{"compound": "interstitial H in amorphous InGaZnO4", "system": "168-atom sample no. 1, Fermi level at the conduction band minimum, against ½H2", "method": "HSE06", "remark": "a learned potential made the glass; the activation energy is too high, to judge by measurements", "formation plus migration energy for long-range diffusion, from the lowest-energy site, charge state +1 [eV]": 0.31}
{"compound": "interstitial H in non-crystalline In-Mg oxide of metal ratio In:Mg = 5:1", "system": "mean over samples, Fermi level at the conduction band minimum, against ½H2", "method": "HISS", "remark": "a learned potential made the glass; the activation energy is too high, to judge by measurements on In-Ga-Zn oxides", "formation plus migration energy for long-range diffusion, from the lowest-energy site, charge state +1 [eV]": 0.20}
{"compound": "H at an interstitial site in amorphous In-Ga-Zn oxide (In:Ga:Zn = 10:1:1 at. ratio)", "system": "177-atom sample no. 7, Fermi level at the conduction band minimum, against ½H2", "method": "DD-PBE0", "remark": "a learned potential made the glass; the activation energy is too high, to judge by measurements", "formation plus migration energy for long-range diffusion, from the lowest-energy site, charge state +1 [eV]": -0.03}